DFT results

LuZn₃ (Pnma), DFT-r2SCAN optimised structure, b0 < a0 < c0; LAK; Sharvin conductance per unit area through the (001) plane: 0.327 ×10¹⁵ S/m²; Sharvin conductance per unit area through the (100) plane: 0.472 ×10¹⁵ S/m²; Sharvin conductance per unit area through the (010) plane: 0.527 ×10¹⁵ S/m²; Sharvin conductance per unit area through the (110) plane: 0.521 ×10¹⁵ S/m²; Sharvin conductance per unit area through the (101) plane: 0.466 ×10¹⁵ S/m²; Sharvin conductance per unit area through the (011) plane: 0.509 ×10¹⁵ S/m²
substitutional Mg–Hf pair on Al sites at the 180° (10-10) domain wall of wurtzite AlN, zigzag inversion domain boundary IDB*, charge state 0, defect at fractional coordinates (0.333, 0.667, 0) and (-0.333, 0.333, -0.5) of the non-polar parent cell, one defect per 93 Å² of wall; HSE06 on r²SCAN+rVV10 geometries (remark: not checked against measurements); binding energy of the defect to the domain wall, positive for attraction: 0.053 eV; abs(E_domain 1 − E_domain 2) of the defect: 0.074 eV
4H-polytype SiC, (000-1) surface with bilayer steps, remaining dangling bonds terminated by H, reaction SiCl2(g) → SiCl2* (addition to dangling bonds; one Si atom bonds to the bare site) at a bare Si atom at a step's edge, H adsorbed on a neighbouring Si atom, 2.62 nm² slab cell; ωB97M-V//r²SCAN+rVV10 (remark: not checked against measurements); reaction energy from separated reactants to product: -1.79 eV
Mo on W's site beside O on Se's site in free-standing monolayer 2H-WSe2; r²SCAN+rVV10; lowest-energy charge state for a mid-gap Fermi level: 0.00 e
the gas-phase dissociation ZnEtI → ZnI + C2H5; B2GP-PLYP-D3(BJ)//ωB97X-D3(BJ) (remark: not checked against measurements); BDE at 0 K: 2.75 eV
splitting of SiH₃SiHSiH₃* into SiH₃SiH* and SiH₃* on the NiSi₂(111) surface with silicon as the outermost layer; RPBE//rev-vdW-DF2 (remark: not checked against measurements); reaction energy for separately adsorbed reactants and products: -0.21 eV
amorphous indium-gallium oxide (2:1 In:Ga), Ga atom (bonded to 4 O; 3.58 Å from the defect) at an O vacancy (charge 0; the missing O was bonded to 3 In and 1 Ga; nearest metals In at 1.7 Å, In at 2.0 Å, Ga at 2.2 Å, In at 2.7 Å and Ga at 3.3 Å); DFT (r2SCAN) (remark: such values missed their lab check; a learned potential made the glass; includes a lasting rearrangement of the glass); ⁷¹Ga quadrupolar coupling constant C_Q: 23.0 MHz; asymmetry parameter η of the electric field gradient tensor: 0.51
the gas-phase dissociative electron attachment e⁻ + HfCp2Br2 → HfCpBr2⁻ + Cp; PBE0-D3(BJ)//ωB97X-D3(BJ) (remark: not checked against measurements; a ground state's spin is unsure); minimum energy thermochemically required for the reaction at 0 K: 3.13 eV
a-In–Ga–Zn–O with cation ratio In:Ga:Zn = 1:3:2, In atom (bonded to 5 O at 2.09 to 2.19 Å), sample 2, generated by quenching, no defect introduced; HSE06 on r²SCAN geometries (remark: such values missed their lab check, which had only other elements; a learned potential made the glass; the sign means little, as η is near 1); indium-115 quadrupolar coupling C_Q: -98 MHz
an O vacancy near the interface of amorphous HfO2 on amorphous InGa3Zn2O8, 0.2 Å into the amorphous HfO2 from interface 1, total charge +2, reaction: H in the O vacancy + H on a nearby anion → the vacancy + H2; DFT (r2SCAN) (remark: one path at one site in one model; the reactants have a lower arrangement; the products have a lower arrangement; only H's modes are counted; not checked against measurements); change in forward barrier height due to zero-point energy, for hydrogen: -0.097 eV; zero-point vibrational energy (ZPVE) correction to the forward barrier height, deuterium case: -0.068 eV; zero-point energy correction to the reverse barrier for hydrogen: -0.039 eV; zero-point correction to the reverse barrier with deuterium: -0.028 eV; zero-point energy correction to the reaction energy, with hydrogen: -0.058 eV; reaction-energy shift from zero-point motion for ²H: -0.041 eV
O vacancy decorated with 2 H atoms near the amorphous Al₂O₃/amorphous In₃GaZn₂O₈ interface, 0.4 angstroms inside the In₃GaZn₂O₈ (amorphous) from interface 1; DFT (r2SCAN) (remark: one site in one model; a lower structure may be missing; not checked against measurements); energy required to remove 2 H as free atoms, with the charge staying at +2: 5.08 eV
hydrogen interstitial in low-density a-InGaZnO₄ with a density of 5.53 g cm⁻³, q = -1, O–H group with O–Ga = 1.92, 1.92 Å and H···O = 1.97 Å to the next O; DFT (r2SCAN) (remark: a learned potential made the glass; this method's wavenumbers just missed their lab check); harmonic O-H stretching frequency: 3416 cm⁻¹; O–H bond length: 0.983 Å; q_Bader(H): 0.62 e
free-standing (111) slab of polar orthorhombic (Pca21) ZrO₂ with 3 cation layers, polar along c, each face carrying 4 × 2 F in place of 4 O per 46 Å²; r²SCAN on r²SCAN+rVV10 geometries (remark: not checked against measurements); E(parent bulk) − E(monoclinic P21/c bulk): 50.0 meV per cation
oxygen vacancy with 2 incorporated fluorine atoms near the interface of monoclinic HfO₂(001) on amorphous SiO₂, at a depth of 0.2 Å in monoclinic HfO₂ from interface 1; hybrid DFT (HSE06) (remark: one site in one model; a metastable level; includes a wider rearrangement of the stack; this method missed its lab check); height of the 0/-1 charge-state transition level above the valence band maximum of monoclinic HfO₂: 5.47 eV; height of the -1/-2 charge-state transition level above the valence band maximum of monoclinic HfO₂: 5.13 eV
amorphous SiO₂ surface with 4.1 OH nm⁻², etch step (*O)2Si(OH)2 + HF(g) → (*O)SiF(OH)2 + *OH (HF breaking the Si-O back bond, with a neighbouring group of the surface as the proton's relay), starting geometry around one Si atom: Si-O bonds of 1.60, 1.63, 1.64 and 1.64 Å, in a cell of 1.45 nm²; ωB97M-V//r²SCAN+rVV10 (remark: r2SCAN+rVV10 missed its lab check on barriers; one patch of a glass that a learned potential made; one site of one small amorphous model; the surface is metastable, as it has a lower form); activation energy from the adsorbed state: 2.11 eV; energy of the transition state relative to the isolated reactants: 1.46 eV; reverse barrier: 2.02 eV
aqueous [ZrCl(H₂O)₇]³⁺ ion, DD-8 geometry, singlet; ωB97M-V/SMD//B3LYP-D4 with no outer waters; highest occupied molecular orbital (HOMO) energy: -11.206 eV; E_LUMO (possibly a diffuse state): -0.223 eV; solvation energy from a continuum solvent model: -1944.3 kJ mol⁻¹; dipole moment about the center of mass: 17.39 D
an extra Na atom in borosilicate glass with four B to 15 Si, charge +1, mean over cells; DFT (r2SCAN) (remark: the glass is a bond-switching model); Bader charge of Na at the transition state of migration: 0.92 e; net spin moment at the transition state of migration: 0 μ_B; first-neighbor distance of Na at the saddle point for migration: 2.28 Å; strain energy of the glass at the transition state of migration: 0.45 eV
Pt (Fm-3m), substitutional gold (Au_Pt); RPBE (remark: the same calculation in PBEsol missed its lab check); principal value of the isotropic elastic dipole tensor, P (positive = expansive): 3.2 eV
Al₃Ti (I4/mmm), jump of one matrix aluminum atom into an adjacent vacant aluminum site, 2.71 Å hop from the Al 4d site to a symmetry-equivalent site, Δr = (-0.5, -0.5, 0) in fractional coordinates, D022 phase; PBEsol + a wind-force scattering model (remark: the same calculation in r2SCAN missed its lab check; the scattering model may not suit this case; its sign is often wrong in transition metals); electromigration wind-force coefficient K, Z*_wind × ρ, with j parallel to the jump vector (negative = force in the direction of electron flow): -122 uOhm cm
an isolated pair of neutral Cs and Os atoms, lowest electronic state found, relative to the separate atoms; scalar-relativistic r²SCAN (remark: not checked against measurements); interaction potential at an internuclear distance of 0.4 Å: 8794.0 eV; interaction potential at an internuclear distance of 0.45 Å: 6108.9 eV; interaction potential at an internuclear distance of 0.5 Å: 4398.0 eV; interaction potential at an internuclear distance of 0.6 Å: 2441.5 eV; interaction potential at an internuclear distance of 0.7 Å: 1408.2 eV; interaction potential at an internuclear distance of 0.8 Å: 838.8 eV
Si (001) (2×1 phase, H-capped elsewhere), band of the umbrella of GeH3 bonded to Ge (one mode per cell) at the reacting site after the step GeH4(g) → GeH3* + H* (at the two atoms of one dimer (bare Si and bare Ge)), lateral cell size 2.4 nm²; r²SCAN+rVV10 (remark: not checked against measurements; this method's intensities are noisy on Si and Ge, and weak ones by twofold or more; the product may have lower forms); out-of-plane IR intensity per cell: 100 km/mol
otherwise H-covered Ge(110), band of the bend of GeH bonded to three Ge (mixed with the wag of AsH2 bonded to Ge; 5 modes per cell) at the reacting site after the step AsH3(g) → AsH2* + H* (at two bonded surface atoms (bare Ge and bare Ge)), 1.4 nm² cell; DFT (PBEsol) (remark: not checked against measurements; the product may have lower forms); out-of-plane IR intensity per cell: 6.5 km/mol
cubic BAs (F-43m), cobalt substituting for boron (Co_B), M_tot = 2 μ_B at q = 0, M_tot = 3 μ_B at q = -1; DD-r²SCAN (remark: such values missed their lab check); photoluminescence linewidth at 0 K for recombination of a conduction-band electron with the defect in charge state 0: 0.11 eV; full width at half maximum of the emission band at 0 K for hole capture at charge -1: 0.09 eV
amorphous indium-zinc oxide (1:3 In:Zn), O atom (bonded to 1 In and 3 Zn at 1.88 to 2.19 Å), sample 4, generated by quenching, no defect introduced; r²SCAN with semicore states (remark: such values missed their lab check; a learned potential made the glass); ¹⁷O quadrupolar coupling constant C_Q: 2.91 MHz